First-principles data

formula & space group & method & result & measured \\
\hline
trigonal HfWN$_2$ & P3m1 & DFT (PBE) & density of states within about 0.2 eV of the Fermi level 0.253 states/eV per atom; mean Fermi velocity 2.323 10⁵ m/s & - \\
orthorhombic FeCoPtNi & Pmmm & SevenNet-0 (machine-learned potential) & volume 12 Å³/atom & - \\
orthorhombic BN & Fmm2 & HSE06 hybrid DFT & calculated band gap 4.6 eV & BN (hexagonal (α-BN), P63/mmc): band gap 6.0 eV (approximate) \\
cubic Cs$_2$TeBrF$_6$ & Fm$\bar{3}$m & r2SCAN+D4 & calculated band gap 0.0 eV & - \\